Computed values

orthorhombic Sn2Cu5Ag (space group Pmm2) | GGA-PBEsol | D(E) averaged from about 0.4 eV below to about 0.4 eV above EF: 0.256 states/eV per atom
PtAu4Ag (space group Cmc21), neutral Ag vacancy, 36-atom cell | GGA-PBEsol | D(E) averaged from about 0.4 eV below to about 0.4 eV above EF: 0.370 states/eV per atom